{"formula": "indium gallium telluride (InGaTe5)", "sg": "I-4", "case": "(100) face, 4.0 Å thick film", "xc": "RPBE", "remark": "doubtful: it includes the strain energy of another functional's geometry", "surface energy per unit area [J/m²]": 0.1}
{"formula": "rock-salt TaC", "sg": "Fm-3m", "case": "(001) surface, 6.7 Å film", "xc": "WC", "remark": "doubtful: it includes the strain energy of another functional's geometry", "surface energy per unit area [J/m²]": 1.8, "observed": "TaC (phase not stated): mean surface energy = 1.29 J/m² (1373 K)"}
{"formula": "rock-salt LaSe", "sg": "Fm-3m", "case": "(001) surface, 18.3 Å film", "xc": "PBE", "surface energy per unit area [J/m²]": 0.5}
{"formula": "Th2S3-type Ti2O3", "sg": "Pnma", "case": "(001) surface, 4.1 Å film", "xc": "PBEsol", "remark": "doubtful: it includes the strain energy of another functional's geometry", "surface energy per unit area [J/m²]": 1.9}
{"formula": "Sc4O3Se2S", "sg": "C2", "case": "(100) surface, 17.5 Å film", "xc": "MACE-MPA-0 (machine-learned potential)", "remark": "doubtful: the cells may differ in a second way, such as a distortion that only some of them made, so their differences needn't come from the stated change", "surface energy per unit area [J/m²]": -0.3}
{"formula": "Hf-Ru-Ni compound Hf2RuNi", "sg": "P4/mmm", "case": "(110) face, 6.8 Å thick film", "xc": "PBEsol", "remark": "doubtful: it includes the strain energy of another functional's geometry", "surface energy per unit area [J/m²]": 2.2}
{"formula": "Pt-Ni-Al compound PtNiAl3", "sg": "P3m1", "case": "(11-20) face, 6.2 Å thick film", "xc": "PBE", "surface energy per unit area [J/m²]": 1.5}
{"formula": "vanadium chloride (V2Cl)", "sg": "C222", "case": "(001) face, 5.7 Å thick film", "xc": "PET-OMAD-S (machine-learned potential)", "surface energy per unit area [J/m²]": 3.9}
{"formula": "ordered Ba0.5Ca0.5F2 (11-20)", "sg": "R-3m", "case": "6.3 Å thick film", "xc": "PBE", "surface energy per unit area [J/m²]": 0.4}
{"formula": "zinc-blende HgSe", "sg": "F-43m", "case": "(110) surface, 4.3 Å film", "xc": "r2SCAN", "surface energy per unit area [J/m²]": 0.1}
{"formula": "In3PAsSb", "sg": "Cm", "case": "(010) surface, 8.7 Å film", "xc": "r2SCAN", "surface energy per unit area [J/m²]": 0.5}
{"formula": "bcc Fe", "sg": "Im-3m", "case": "(001) surface, 14.2 Å film", "xc": "PBE", "surface energy per unit area [J/m²]": 2.5, "observed": "Fe (Im-3m): mean surface energy = 1.95 J/m²"}
{"formula": "hexagonal zinc(II) sulfide (10-10)", "case": "10.0 Å thick film", "xc": "Stillinger-Weber (force field)", "surface energy per unit area [J/m²]": 1.0}
{"formula": "Cd3SeTe2 (100)", "sg": "Imm2", "case": "9.0 Å thick film", "xc": "PBE", "remark": "doubtful: it includes the strain energy of another functional's geometry", "surface energy per unit area [J/m²]": 0.2}
{"formula": "rock-salt TiN", "sg": "Fm-3m", "case": "(110) surface, 7.4 Å film", "xc": "PBEsol", "surface energy per unit area [J/m²]": 3.0}
{"formula": "wurtzite AlAs", "sg": "P63mc", "case": "(11-20) surface, 6.0 Å film", "xc": "PBE", "remark": "doubtful: it includes the strain energy of another functional's geometry", "surface energy per unit area [J/m²]": 0.7}
{"formula": "rutile vanadium(IV) oxide (100)", "sg": "P42/mnm", "case": "11.5 Å thick film", "xc": "MACE-MPA-0 (machine-learned potential)", "surface energy per unit area [J/m²]": 0.8}
{"formula": "TiIrO4", "sg": "Cmmm", "case": "(100) surface, 12.8 Å film", "xc": "MACE-MPA-0 (machine-learned potential)", "surface energy per unit area [J/m²]": 1.0}
{"formula": "ordered NbAs0.5P0.5 (010)", "sg": "Imm2", "case": "6.8 Å thick film", "xc": "PBEsol", "surface energy per unit area [J/m²]": 2.7}
{"formula": "LaPt2GeSi (010)", "sg": "Pmm2", "case": "10.8 Å thick film", "xc": "PBE", "remark": "doubtful: it includes the strain energy of another functional's geometry", "surface energy per unit area [J/m²]": 1.1}
{"formula": "Fe-Ni compound Fe2Ni", "sg": "P-3m1", "case": "(10-10) face, 14.0 Å thick film", "xc": "EAM (force field)", "surface energy per unit area [J/m²]": 1.8}
{"formula": "RuCoSi2", "sg": "P4/mmm", "case": "(110) surface, 6.2 Å film", "xc": "PET-MAD-S 1.6 (machine-learned potential)", "surface energy per unit area [J/m²]": 1.4}
{"formula": "HgSnCO (11-20)", "sg": "R3m", "case": "3.6 Å thick film", "xc": "r2SCAN", "remark": "doubtful: it includes the strain energy of another functional's geometry", "surface energy per unit area [J/m²]": 0.6}
{"formula": "Ti-Nb-Mo compound TiNbMo2", "sg": "Imm2", "case": "(010) face, 6.6 Å thick film", "xc": "r2SCAN+rVV10", "remark": "doubtful: it includes the strain energy of another functional's geometry", "surface energy per unit area [J/m²]": 2.9}